Calculated properties

VASP (PBEsol with hybrid band edges) run on WS₂ with Nb impurities at 10^20.28 cm⁻³, grown at 900 °C under conditions corresponding to 0 on a scale from anion-poor (0) to anion-rich (1) finished: decimal logarithm of the hole number density per cubic centimetre = 19.43, supersaturation in energy terms = 0.207 eV
VASP (PBEsol with hybrid band edges) run on SnSe, doped with 10^19.58 cm⁻³ Na, grown at 450 °C with anion share 1 finished: decimal logarithm of the hole number density per cubic centimetre = 19.58, log10 of the compensating charge density in cm⁻³ = 14.62, supersaturation in energy terms = -0.115 eV
VASP (PBEsol) run on zinc-doped InAs with a dopant concentration of 10^20.37 cm⁻³, annealed at 400 °C after growth at 700 °C, an anion share of 1 and a hydrogen partial pressure of 10^−1 bar finished: decimal logarithm of the hole number density per cubic centimetre = 20.36, thermal ionisation energy of the acceptor = 0.0153 eV, supersaturation in energy terms = 0.0210 eV
VASP (PBEsol with hybrid band edges) run on SnS with Na impurities at 10^18.5 cm⁻³, grown at 700 °C under conditions corresponding to 1 on a scale from anion-poor (0) to anion-rich (1) finished: decimal logarithm of the hole number density per cubic centimetre = 19.88, log10 of the compensating charge density in cm⁻³ = 14.66, solid solubility as log10(atoms/cm³) = 20.55, supersaturation in energy terms = -0.599 eV
HSE (33% exact exchange) defect energies in mass action run on ZnTe, doped with 10^18.85 cm⁻³ Li and 10^20.7 cm⁻³ S, grown at 1000 °C with anion share 1 finished: decimal logarithm of the hole number density per cubic centimetre = 18.87, log10 of the compensating charge density in cm⁻³ = 16.4, supersaturation in energy terms = -0.189 eV
Our DFT code (r2SCAN) run on GaP, doped with 10^18.1 cm⁻³ C, grown at 1000 °C with anion share 0.2 and 10^−2 bar of hydrogen, annealed at 500 °C finished: decimal logarithm of the hole number density per cubic centimetre = 18.00, thermal ionisation energy of the acceptor = 0.0392 eV, log10 of the compensating charge density in cm⁻³ = 12.82, supersaturation in energy terms = 0.572 eV
HSE (25% exact exchange, 33% in cubic BN) defect energies in mass action run on diamond (C) doped with boron to 10^19.65 cm⁻³ at a growth temperature of 1700 °C finished: decimal logarithm of the hole number density per cubic centimetre = 18.11, supersaturation in energy terms = -0.126 eV
Our DFT code (r2SCAN) run on CdTe, doped with 10^16.75 cm⁻³ As, grown at 800 °C with anion share 0.2 finished: decimal logarithm of the hole number density per cubic centimetre = 17.04, thermal ionisation energy of the acceptor = 0.0518 eV, solid solubility as log10(atoms/cm³) = 19.79, supersaturation in energy terms = -1.12 eV
Our DFT code (r2SCAN) run on GaSe, doped with 10^16.9 cm⁻³ Zn, grown at 900 °C with anion share 0.75 finished: decimal logarithm of the hole number density per cubic centimetre = 16.53, solid solubility as log10(atoms/cm³) = 18.83, supersaturation in energy terms = -0.645 eV
VASP (PBEsol with hybrid band edges) run on magnesium-doped CuGaS₂ with a dopant concentration of 10^19 cm⁻³, grown at 850 °C with anion and copper shares of 1 and 1 respectively finished: decimal logarithm of the hole number density per cubic centimetre = 17.53, log10 of the compensating charge density in cm⁻³ = 19.36, supersaturation in energy terms = -0.308 eV
Our DFT code (r2SCAN) run on ZnTe with 3% MgTe, doped with 10^18.3 cm⁻³ Li, grown at 1000 °C with anion share 0.55 and 10^0 bar of hydrogen, annealed at 450 °C finished: decimal logarithm of the hole number density per cubic centimetre = 18.66, solid solubility as log10(atoms/cm³) = 20.64, supersaturation in energy terms = -0.779 eV
VASP (PBEsol with hybrid band edges) run on calcium-doped CuScO₂ with a dopant concentration of 10^18.1 cm⁻³, annealed at 600 °C after growth at 650 °C, an anion share of 0.2, a copper share of 0.5 and a hydrogen partial pressure of 10^−1.5 bar (remark: hydrogen from H2 or its compound with the anion, whichever gives it the lower chemical potential) finished: decimal logarithm of the hole number density per cubic centimetre = 17.34, log10 of the compensating charge density in cm⁻³ = 16.81, supersaturation in energy terms = -0.233 eV